compound	space group	functional	log moment slope with log volume	hydrostatic bulk modulus [GPa]
LaMn2Ge2	I4/mmm, tetragonal	r²SCAN	0.54	78.9